Simulation summary

rev-vdW-DF2 run on NiSi(111) slab with one S atom substituted at the Ni site 0.3 Å below its Ni/Si-terminated surface, axes b < a < c, S relaxes off the site (remark: this method missed its lab check on pure metals) finished: substitution energy with S referenced to gas-phase H₂S minus H₂ and Ni to ferromagnetic bulk Ni = -0.22 eV, impurity segregation energy, E(this site) − E(same site type 4.0 Å deep) = -3.02 eV
RPBE on rescaled rev-vdW-DF2 geometries run on Cl substituting for one Ru atom 0.8 Å beneath the stepped Ru(101̄5) surface, Cl relaxes off the site (remark: the same calculation in rev-vdW-DF2 missed its lab check on pure metals; metastable, as the impurity lies lower away from the site) finished: substitution energy of Cl for Ru (Cl referenced to gas-phase HCl minus ½ H₂, Ru to solid Ru) = 0.50 eV, impurity segregation energy, E(this site) − E(same site type 3.9 Å deep) = -4.26 eV
rev-vdW-DF2 run on As-doped Mo(110) (one substitutional As in the topmost layer) (remark: this method missed its lab check on pure metals) finished: formation energy of substitutional As at the Mo site relative to AsH₃(g) − 3/2 H₂(g) and Mo(s) = -2.58 eV, impurity segregation energy, E(this site) − E(same site type 4.4 Å deep) = -2.12 eV
BEEF-vdW on rescaled rev-vdW-DF2 geometries run on Ag in place of one Al atom 2.2 Å below the Al/Rh-terminated RhAl(110) surface (remark: the same calculation in rev-vdW-DF2 missed its lab check on pure metals) finished: formation energy of substitutional Ag on the Al site (referenced to the elemental solids) = 2.98 eV, impurity segregation energy, E(this site) − E(same site type 4.3 Å deep) = 0.22 eV
rev-vdW-DF2 run on Si-terminated CoSi₂(111) surface with one Si atom at 6.1 Å depth replaced by O, O relaxes off the site (remark: this method missed its lab check on pure metals; the thin clean slab is slightly more stable with its upper planes slid; in this small cell a structure with slid planes lies lower) finished: O-for-Si substitutional energy with μ(O) = E(H₂O, gas) − E(H₂, gas) and μ(Si) = E(solid Si) per atom = 2.70 eV
r2SCAN+rVV10 on rescaled rev-vdW-DF2 geometries run on C substituting for one Ti atom at a depth of 1.3 Å in Al-terminated γ-TiAl(110), indices of the four-atom cell, C relaxes off the site (remark: the same calculation in rev-vdW-DF2 missed its lab check on pure metals; the slab may have a lower magnetic state; metastable, as a structure with a displaced host atom lies lower) finished: ΔE for host + CH₄(g) → host with C in place of one Ti + 2 H₂(g) + Ti(s) = 3.16 eV, impurity segregation energy, E(this site) − E(same site type 4.2 Å deep) = 0.33 eV
r2SCAN+rVV10 on rescaled rev-vdW-DF2 geometries run on Si substituted for one Ta atom 0.9 Å beneath the N-terminated (101̄1) surface of ε-TaN (remark: the same calculation in rev-vdW-DF2 missed its lab check on pure metals) finished: formation energy of substitutional Si on the Ta site (referenced to the elemental solids) = 1.86 eV, impurity segregation energy, E(this site) − E(same site type 3.3 Å deep) = -0.97 eV
BEEF-vdW on rescaled rev-vdW-DF2 geometries run on Al₃Sc(111) slab with one Nb atom substituted at the Al site 4.9 Å below its Al/Sc-terminated surface (remark: the same calculation in rev-vdW-DF2 missed its lab check on pure metals) finished: formation energy of substitutional Nb on the Al site (referenced to the elemental solids) = 1.14 eV
r2SCAN+rVV10 on rescaled rev-vdW-DF2 geometries run on Al/Co-terminated CoAl(110) with one outermost Al atom replaced by O, O relaxes off the site (remark: the same calculation in rev-vdW-DF2 missed its lab check on pure metals; the slab may have a lower magnetic state; metastable, as the impurity lies lower away from the site) finished: O-for-Al substitutional energy with μ(O) = E(H₂O, gas) − E(H₂, gas) and μ(Al) = E(solid Al) per atom = 2.57 eV, impurity segregation energy, E(this site) − E(same site type 4.1 Å deep) = -2.17 eV
r2SCAN+rVV10 on rescaled rev-vdW-DF2 geometries run on O in place of one Ti atom 4.7 Å below the Si-terminated C54-TiSi2(111) surface, axes a < b < c, O relaxes off the site (remark: the same calculation in rev-vdW-DF2 missed its lab check on pure metals; the clean surface is partly reconstructed) finished: O-for-Ti substitutional energy with μ(O) = E(H₂O, gas) − E(H₂, gas) and μ(Ti) = E(solid Ti) per atom = 3.60 eV
BEEF-vdW on rescaled rev-vdW-DF2 geometries run on IrAl(110) slab with one Hf atom substituted at the Al site 2.2 Å below its Al/Ir-terminated surface (remark: the same calculation in rev-vdW-DF2 missed its lab check on pure metals) finished: formation energy of substitutional Hf on the Al site (referenced to the elemental solids) = -0.02 eV, impurity segregation energy, E(this site) − E(same site type 4.4 Å deep) = -0.34 eV
PBEsol on r2SCAN geometries run on In on W's site in amorphous W2N, mean over sites (remark: not checked against measurements; a learned potential made the glass) finished: substitution energy with bulk In and bulk W as reference states = 1.08 eV
RPBE on rescaled rev-vdW-DF2 geometries run on Sb in place of one Co atom in the top plane of the ferromagnetic Co(0001) surface (remark: the same calculation in rev-vdW-DF2 missed its lab check on pure metals) finished: incorporation energy of Sb in place of Co (Sb supplied by gaseous SbH₃ minus 3/2 H₂, removed atom added to the ferromagnetic Co crystal) = -2.30 eV, impurity segregation energy, E(this site) − E(same site type 4.0 Å deep) = -2.07 eV
r2SCAN+rVV10 on rescaled rev-vdW-DF2 geometries run on O in place of one Ni atom in the top plane of the ferromagnetic Ni(111) surface, O relaxes off the site (remark: the same calculation in rev-vdW-DF2 missed its lab check on pure metals; metastable, as the impurity lies lower away from the site) finished: substitution energy with O referenced to gas-phase H₂O minus H₂ and Ni to ferromagnetic bulk Ni = 1.38 eV, impurity segregation energy, E(this site) − E(same site type 4.0 Å deep) = -1.63 eV
BEEF-vdW on rescaled rev-vdW-DF2 geometries run on Al/Ni-terminated NiAl(110) with one outermost Al atom replaced by Ti (remark: the same calculation in rev-vdW-DF2 missed its lab check on pure metals) finished: formation energy of substitutional Ti on the Al site (referenced to the elemental solids) = 0.54 eV, impurity segregation energy, E(this site) − E(same site type 4.2 Å deep) = 0.05 eV
RPBE on rescaled rev-vdW-DF2 geometries run on Cu(110) with one Cu atom 1.2 Å below the surface replaced by O, O relaxes off the site (remark: the same calculation in rev-vdW-DF2 missed its lab check on pure metals; metastable, as a structure with a displaced host atom lies lower) finished: O-for-Cu substitutional energy with μ(O) = E(H₂O, gas) − E(H₂, gas) and μ(Cu) = E(solid Cu) per atom = 1.39 eV, impurity segregation energy, E(this site) − E(same site type 3.7 Å deep) = -1.49 eV
r2SCAN+rVV10 on rescaled rev-vdW-DF2 geometries run on Si/Ti-terminated Ti₅Si₃(0001) with one outermost Si atom replaced by B (remark: the same calculation in rev-vdW-DF2 missed its lab check on pure metals; the slab may have a lower magnetic state) finished: formation energy of substitutional B at the Si site relative to BH₃(g) − 3/2 H₂(g) and Si(s) = 0.26 eV, impurity segregation energy, E(this site) − E(same site type 5.1 Å deep) = 0.03 eV
RPBE on rescaled rev-vdW-DF2 geometries run on Co/Si-terminated CoSi(100) with one Si atom 4.4 Å below the surface replaced by Sn (remark: the same calculation in rev-vdW-DF2 missed its lab check on pure metals; the clean slab may be magnetic) finished: formation energy of substitutional Sn on the Si site (relative to bulk solid α-Sn and Si) = 2.53 eV
r2SCAN+rVV10 on rescaled rev-vdW-DF2 geometries run on P in place of one Rh atom 0.7 Å below the stepped Rh(211) surface (remark: the same calculation in rev-vdW-DF2 missed its lab check on pure metals; the slab may have a lower magnetic state) finished: formation energy of substitutional P at the Rh site relative to PH₃(g) − 3/2 H₂(g) and Rh(s) = -1.96 eV, impurity segregation energy, E(this site) − E(same site type 4.5 Å deep) = -1.71 eV
RPBE on rescaled rev-vdW-DF2 geometries run on P in place of one Mo atom 3.1 Å below the Si-terminated tetragonal MoSi2(112) surface (remark: the same calculation in rev-vdW-DF2 missed its lab check on pure metals; metastable, as a structure with a displaced host atom lies lower) finished: formation energy of substitutional P at the Mo site relative to PH₃(g) − 3/2 H₂(g) and Mo(s) = 3.90 eV, impurity segregation energy, E(this site) − E(same site type 5.0 Å deep) = -0.73 eV
BEEF-vdW on rescaled rev-vdW-DF2 geometries run on Ru/Si-terminated RuSi(110) (CsCl structure) with one Si atom at a depth of 4.2 Å replaced by O, O relaxes off the site (remark: the same calculation in rev-vdW-DF2 missed its lab check on pure metals) finished: O-for-Si substitutional energy with μ(O) = E(H₂O, gas) − E(H₂, gas) and μ(Si) = E(solid Si) per atom = 3.62 eV
RPBE on rescaled rev-vdW-DF2 geometries run on Si-terminated TaSi₂(101̄2) surface with one Si atom at 4.2 Å depth replaced by Sb (remark: the same calculation in rev-vdW-DF2 missed its lab check on pure metals) finished: formation energy of substitutional Sb at the Si site relative to SbH₃(g) − 3/2 H₂(g) and Si(s) = 0.75 eV
r2SCAN+rVV10 on rescaled rev-vdW-DF2 geometries run on Al(111) with one Al atom 2.4 Å below the surface replaced by Sb (remark: the same calculation in rev-vdW-DF2 missed its lab check on pure metals) finished: formation energy of substitutional Sb at the Al site relative to SbH₃(g) − 3/2 H₂(g) and Al(s) = -0.18 eV, impurity segregation energy, E(this site) − E(same site type 4.7 Å deep) = -0.08 eV
r2SCAN run on amorphous Ru₅₀Ta₅₀ with one Ta atom replaced by W, mean over sites (remark: not checked against measurements; a learned potential made the glass; only 2 sites gave a value) finished: substitution energy with bulk W and bulk Ta as reference states = 0.74 eV